- Ta3Si (Pnma, orthorhombic): r2SCAN meta-GGA N(E_F) with SOC 0.31 per eV per atom, E_coh with spin-orbit coupling 7.20 eV per atom
- SnIn5Sr5 (P-6m2, hexagonal): r2SCAN meta-GGA N(E_F) with SOC 0.44 per eV per atom
- Cu2Pt3 (P-3m1, trigonal): r2SCAN meta-GGA N(E_F) with SOC 0.71 per eV per atom, E_coh with spin-orbit coupling 4.77 eV per atom
- Ir6Cr5W (P2/m, monoclinic): r2SCAN meta-GGA N(E_F) with SOC 0.79 per eV per atom, E_coh with spin-orbit coupling 5.54 eV per atom
- In3Ir2Sr2 (C2/m, monoclinic): r2SCAN meta-GGA N(E_F) with SOC 0.40 per eV per atom
- Fe2TaHf (P4/mmm, tetragonal): r2SCAN meta-GGA N(E_F) with SOC 0.60 per eV per atom, E_coh with spin-orbit coupling 5.79 eV per atom
- Zn12Au7La2 (P-3, trigonal): r2SCAN meta-GGA N(E_F) with SOC 0.40 per eV per atom
- HfSc2Sb3 (I4/mmm, tetragonal): r2SCAN+rVV10 N(E_F) with SOC 0.33 per eV per atom
- Zn6PtIr2 (P6/mmm, hexagonal): r2SCAN meta-GGA N(E_F) with SOC 0.30 per eV per atom, E_coh with spin-orbit coupling 3.25 eV per atom
- IrTi4C2 (Cmcm, orthorhombic): r2SCAN meta-GGA N(E_F) with SOC 0.37 per eV per atom, E_coh with spin-orbit coupling 6.60 eV per atom
- PtPd3Sr2Ge4 (P-4m2, tetragonal): r2SCAN meta-GGA N(E_F) with SOC 0.44 per eV per atom
- IrCo3 (Pmmm, orthorhombic): r2SCAN meta-GGA N(E_F) with SOC 0.75 per eV per atom, E_coh with spin-orbit coupling 5.03 eV per atom